| Compound | Symmetry | System | Theory | Maximum first-shell bond length around chlorine [Å] | ΔV/V0 [%] |
|---|---|---|---|---|---|
| CH2ClI | Pna21 | at 4 GPa | r²SCAN+D3(BJ) | 1.758 | -20.94 |